Calculated properties

formula & symmetry & system & method & remark & stretching force constant between Br and Si (the 4 nearest Si) [eV/Å²] \\
\hline
zinc-blende GeSi & F-43m & Br-on-Ge substitution (Br_Ge), ordered structure, +1 charge state & HSE06 & rough, as its electronic state depends on the k-points; rough, as an atom is too loosely held to be harmonic & 0.0 \\